Simulation summary

We ran AM05 on Li2GeSe2Te in Imm2, orthorhombic (+1.5% (001) biaxial strain) and found that its strain energy Es is 1.298 meV/atom and its average in-plane stress (tensile positive) is 0.570 GPa.
When Ta3Cr2 in I4/mmm, tetragonal (fixed Ta3Mo2 cell) is calculated with PET-OMat-S (machine-learned potential) (remark: without LO-TO splitting), the highest-frequency Γ mode without LO–TO splitting is 225 cm-1.
When Ti4Pt4SnSi3 in P-43m, cubic is calculated with DFT-r2SCAN, the enthalpy of formation is -1.01 eV/atom.
We ran DFT-r2SCAN on Hf2GaSb3 in P-4m2, tetragonal and found that its average volume per atom is 22.1 Å3/atom.
When HfTaSi2C4 in P3m1, trigonal is calculated with MACE-MPA-0 (machine-learned potential), the bulk modulus K is 172 GPa.
We ran DFT-PBEsol on Hf3NbPd2 in P4mm, tetragonal and found that its bulk modulus K is 157 GPa.
We ran DFT-r2SCAN on Ti3Pt2Ga in P4/mmm, tetragonal and found that its average volume per atom is 15.3 Å3/atom.
When SnGe3S2Se2 in R3m, rhombohedral (-1% (0001) biaxial strain) is calculated with DFT-r2SCAN (remark: doubtful: it relaxed to a cell whose proportions differ from the given one's by over 8%), the average volume per atom is 23.9 Å3/atom.